Calculated properties

LiSrAl2InP4 [P-42m] by PBE+D3 (remark: doubtful: the cell and its end members may not have kept one structure) -> energy of mixing from LiSrIn3P4 and LiSrAl3P4 in the P-43m structure -13.66 meV/atom